DFT results

r²SCAN+rVV10 predicts that Zn2Nb2Te5 in Fdd2 has a total magnetic moment per atom of 0.0 μB per atom.